compound; case; functional; remark; result
a-SiO₂ slab with 4.1 surface OH per nm²; "HfCl4 adsorbed on a full inhibitor layer of phenol (bound by phenol + OH* → C6H5O* + H2O; 4.1 per nm²), surface cell area 1.45 nm²"; transition-state theory on ωB97M-V//r2SCAN+rVV10; "not checked against measurements; one patch of a glass that a learned potential made; the slab has a lower form; with estimated vibrations"; "kB T² d ln k_des/dT for molecular desorption at 250 °C 0.53 eV; decadic logarithm of the molecular desorption rate constant in s⁻¹ at 150 °C 10.2; decadic logarithm of the molecular desorption rate constant in s⁻¹ at 250 °C 11.4; decadic logarithm of the molecular desorption rate constant in s⁻¹ at 350 °C 12.2"
clean (0001) surface of ruthenium; "H2O adsorbed on a full inhibitor layer of benzenethiol (bound by PhSH → C6H5S* + ½ H2; 1.9 per nm²), surface cell area 1.57 nm²"; transition-state theory on rev-vdW-DF2//r2SCAN+rVV10; r2SCAN+rVV10 missed its lab check on layers' densities and losses; "kB T² d ln k_des/dT for molecular desorption at 250 °C 0.22 eV; decadic logarithm of the molecular desorption rate constant in s⁻¹ at 150 °C 11.7; decadic logarithm of the molecular desorption rate constant in s⁻¹ at 250 °C 12.3; decadic logarithm of the molecular desorption rate constant in s⁻¹ at 350 °C 12.6; decadic logarithm of the molecular desorption rate constant in s⁻¹ at 450 °C 12.8"